Within r²SCAN with semicore states, an In atom (bonded to 6 O at 2.06 to 2.42 Å) in reduced-density amorphous InGaZnO$_{4}$ (ρ = 5.53 g cm⁻³) (defect-free, melt-quenched sample 7) (remark: such values missed their lab check, which had only other elements; a learned potential made the glass) is found to have a quadrupole coupling C_Q of ¹¹⁵In of -249 MHz.